DFT results

r2SCAN-D4//ωB97X-D3(BJ) run on CuCl + SiHCl₃ → Cu(SiCl₃) + HCl (silylation, gas phase) (remark: not checked against measurements) finished: H(TS) − H(separated reactants) at 298 K on the singlet (S = 0) surface = 70.2 kJ mol⁻¹
ωB97M-V//PBE0-D3(BJ) run on gas-phase reaction Ni(dmamp)2 + H2 → NiH(dmamp) + Hdmamp, dmamp: 1-dimethylamino-2-methyl-2-propoxo (remark: not checked against measurements; the saddle lies below the separated products; a ground state's spin is unsure; spin-contaminated; the products need a change of spin; oxidative addition wasn't searched) finished: ΔH^‡ at 298 K for one step, referenced to isolated reactants = 128.9 kJ mol⁻¹, Gibbs free energy of activation at 298 K and 1 bar (one step, relative to separated reactants) = 161 kJ mol⁻¹, Gibbs free energy of activation at 500 K and 1 bar (one step, relative to separated reactants) = 184 kJ mol⁻¹, Gibbs free energy of activation at 700 K and 1 bar (one step, relative to separated reactants) = 208 kJ mol⁻¹
ωB97M-V//ωB97X-D3(BJ) run on the gas-phase oxidative addition Rh(hfac)(CO) + NH3 → RhH(hfac)(NH2)(CO), hfac: hexafluoroacetylacetonate (remark: this method missed its lab check on activation energies) finished: H(TS) − H(separated reactants) at 298 K on the singlet (S = 0) surface = -1.5 kJ mol⁻¹
PBE0-D3(BJ) run on gas-phase reaction GeMe3(OiPr) → GeMe3(OH) + propene (remark: not checked against measurements) finished: enthalpy of activation at 298 K (one step) = 252.7 kJ mol⁻¹, single-step entropy of the transition state relative to the reactants at 298 K and 1 bar = 8 J/(mol K)